Crystal	Symmetry	System	Method	Remark	vF (Fermi-surface average) [×10⁵ m/s]
1T-Ta₂CS₂	P-3m1	structure optimized with r2SCAN	LAK	without dispersion, so weakly bound layers or chains may lie too far apart	6.91
La₂B₃Cl	P-6m2	structure optimized with r2SCAN	r2SCAN + spin-orbit coupling	-	2.41
Al2CuMg	Cmcm	r2SCAN structure, axes a < c < b	HSE	-	11.7
B2 LuCd	-	structure optimized with r2SCAN	HSE	-	7.77
LuAuAl	P-62m	structure optimized with r2SCAN	HSE	-	6.28
Hf3Al3C5	P63/mmc	r2SCAN structure	GGA-PBEsol	-	8.32
Cu₃AsS₄	P-43m	structure optimized with r2SCAN	LAK	-	3.62
La2Ir3Ge5	Ibam	r2SCAN structure, axes c < a < b	HSE	-	4.77
ReGe₂	C2/m	r2SCAN-relaxed structure, b < c < a	HSE	-	2.82
Sr₃In₁₁	Immm	r2SCAN-optimized geometry with lattice parameters a < b < c	GGA-PBEsol	-	7.58
CaPt₂	P6₃/mmc	structure optimized with r2SCAN	GGA-PBEsol	-	3.83
Ir2ZnB2	I4/mmm	r2SCAN structure	r2SCAN + spin-orbit coupling	-	5.49
LiPd	P-6m2	structure optimized with r2SCAN	HSE	-	11.7
InTaS2	P-6m2	r2SCAN structure	HSE	-	7.27
VRh3	Pm-3m	r2SCAN structure	r2SCAN + spin-orbit coupling	-	5.99
C54 TiSi₂	-	r2SCAN-optimized geometry with lattice parameters a < b < c	LAK	-	7.26
BaPb	Cmcm	r2SCAN-optimized geometry with lattice parameters c < a < b	r2SCAN + spin-orbit coupling	-	4.91
YVB4	Pbam	r2SCAN structure, axes c < a < b	r²SCAN	-	3.03
IrIn₂	Fddd	r2SCAN-optimized geometry with lattice parameters a < b < c	r²SCAN	-	6.14
BaCd	Pm-3m	structure optimized with r2SCAN	r²SCAN	-	6.81
LaMg₂Ni	Cmcm	r2SCAN cell and atomic positions, with b > c > a	r2SCAN + spin-orbit coupling	-	3.99
La₄C₂Br₅	Immm	r2SCAN-optimized geometry with lattice parameters a < b < c	HSE	without dispersion, so weakly bound layers or chains may lie too far apart	5.26
LiRuIn₂	Fm-3m	structure optimized with r2SCAN	r²SCAN	-	7.47
LaRh₃	R-3m	structure optimized with r2SCAN	GGA-PBEsol	-	2.97